[DFT (r2SCAN)] Mg diffusion along the Σ9 (114)[1-10] symmetric tilt grain boundary in bcc Mo (remark: this method missed its lab check): segregation energy from the energetically most favorable site in bulk molybdenum (negative if exothermic) = -1.10 eV